First-principles data

Task: estimate the DFT-PBEsol result for PtNiSi2 (Pmc21).
Answer: mean density of states in a window of roughly ±0.2 eV centred on EF 0.238 states/eV per atom

Task: estimate the rigid-ion Morse (force field) result for BaSrZrTiO6 (Pmm2) (uniaxially strained by -0.8% along [001]) (remark: doubtful).
Answer: E_strain 0.720 meV/atom and stress along the uniaxial loading direction (positive for tension) -2.134 GPa

Q: What does PBE+D3(BJ) give for Ga2AlAs2Sb (P3m1)?
A: The calculated bandgap is 0.00 eV.

Q: What does DFT-PBEsol give for double perovskite Cs2NaInF6?
A: The formation energy is -2.77 eV atom⁻¹.